r2SCAN+rVV10 predicts that amorphous N36B35Si29 at 2.561 g/cm³ (remark: a learned potential made the glass) has a Young's modulus E of 180 GPa, a bond length (mean) of 1.765 Å, an energy of formation from the elements of -0.526 eV/atom and a hydrostatic stress (compression positive) of 4.3 GPa.
r2SCAN+rVV10 gives a-SiH (atomic ratio Si:H = 58:42, density 2.090 g/cm³) (remark: a learned potential made the glass) a Young's modulus E of 73.0 GPa, a mean number of nearest neighbours of 4.01, a bond length (mean) of 2.314 Å, an energy of formation from the elements of 0.210 eV/atom and a hydrostatic stress (compression positive) of 6.0 GPa.